Calculated properties

| Compound | Symmetry | Functional | Average distance between K and its 8 nearest neighbours [Å] |
|---|---|---|---|
| KCN5O2 | Cc | HSE06 | 3.019 |